Calculated properties

Task: estimate the r2SCAN+U result for NaAg3PbNiO6 in P312, #149.
Answer: formation energy -0.78 eV/atom

Q: What does r2SCAN+rVV10 give for Li2CdTe2 in P3m1, #156?
A: The formation energy is -0.88 eV/atom.

Q: What does r2SCAN meta-GGA give for YbFe3NiSb12 in R-3, #148?
A: The formation energy is -0.13 eV/atom.

Q: What does r2SCAN meta-GGA give for Cs2Ag2GeTe4 in Ibam, #72 (nonmagnetic calculation)?
A: The formation energy is -0.60 eV/atom.

Q: What does r2SCAN+rVV10 give for InSbS in Pnma, #62?
A: The formation energy is -0.49 eV/atom.

Task: estimate the r2SCAN meta-GGA result for NbVB2 in Amm2, #38.
Answer: formation energy -0.83 eV/atom

Task: estimate the r2SCAN meta-GGA result for Cs2Ni2O3 in C2/m.
Answer: formation energy -1.08 eV/atom

Q: What does r2SCAN+rVV10 give for Ti3Ge in Pm-3m, #221?
A: The formation energy is -0.43 eV/atom.